Simulation summary

Within DFT (PBE), Ir2PtNiSi4 (space group Pm) ((100) plane strained biaxially by -0.8%) is found to have a longest Ir–neighbour distance in the first coordination sphere of 2.960 Å and a (100) out-of-plane strain of 0.591 %.
MnIrB2P2 (space group P1) (at 2 GPa) was studied in DFT (PBEsol) (remark: doubtful: the cells may differ in a second way, such as a distortion that only some of them made, so their differences needn't come from the stated change), where its longest Ir–neighbour distance in the first coordination sphere equals 2.148 Å and its volume strain εV equals -1.409 %.